DFT results

- the gas-phase protolysis WO2Cl2 + HCOOH → WO2(HCOO)Cl + HCl: ωB97X-D3(BJ) reaction entropy at 298 K and 1 bar -26.5 J/(mol K), zero-point contribution to the reaction enthalpy -10.7 kJ/mol
- the reaction Rh(CH3C(O)CHC(CH2)O)(acac)2* → Rh(acac)2* + CH3C(O)CHC(CH2)O* on Si-terminated MnP-type RhSi(011) (axes b < a < c), acac: acetylacetonate: harmonic transition-state theory on rev-vdW-DF2 (remark: this method missed its lab check on barriers; the barrier may be too low, as DFT didn't follow the whole path; the saddle is mainly another motion than the bond's breaking) log10 of the forward rate constant in s⁻¹ (200 °C) 0.6, log10 of the forward rate constant in s⁻¹ (300 °C) 2.8, log10 of the forward rate constant in s⁻¹ (400 °C) 4.3, log10 of the backward rate constant in s⁻¹ (300 °C, per site at unit coverages) -11.9